First-principles data

Q: What does r²SCAN molecular dynamics give for one impact of a neutral 25 eV Ar atom on α-cristobalite SiO2(101) at a coverage of 4.9 Cl/nm² (θ_i = 0°, b = 1.52 Å from Cl at +1.5 Å and 1.48 Å from Si at −0.5 Å relative to the top, T_slab = 0 K) (remark: not checked against measurements; one trajectory, not a mean)?
A: The relaxed depth of the Ar that stays (below the host's highest atom, negative above it) is 2.2 Å, the distance from the Ar that stays to the nearest O atom (after relaxing) is 2.64 Å and the number of the slab's bonds left broken (between the atoms that remain, after relaxing) is 0.00.